DFT results

1. Σ17 (410)[001] symmetric tilt grain boundary in CsCl-type RuAl: PBEsol + Landauer transport (remark: the same calculation in r2SCAN missed its lab check on pure metals' clean boundaries; a lower structure may exist) specific resistance of one spin channel alone (spin up) 2.00 fΩ m², specific resistance of one spin channel alone (spin down) 2.03 fΩ m²
2. alpha-quartz SiO2 (space group P3221), interstitial N, net spin 1 μB at charge -2 and 0 μB at charge -3, in a metastable form at charge -2: r²SCAN (remark: one charge is never the lowest (negative U); an unsure charge correction; such energies were too low in their lab check) vertical photoionization energy (electron release from charge -3) 3.35 eV, vertical emission energy if radiative (hole capture at charge -3) 3.25 eV
3. zinc blende InP (space group F-43m), P vacancy, net spin 1 μB at charge 0 and 0 μB at charge -1: HSE06 (remark: one charge is never the lowest (negative U); such energies were too low in their lab check) vertical photoionization energy (electron release from charge -1) 0.77 eV, vertical emission energy if radiative (hole capture at charge -1) 0.58 eV
4. alpha-Al2O3 (space group R-3c), Hf dopant on an Al site, charge +1: PBEsol on-site force constant of Hf (softest direction) 26.5 eV/Å², on-site force constant of Hf (intermediate direction) 34.7 eV/Å², on-site force constant of Hf (stiffest direction) 34.7 eV/Å²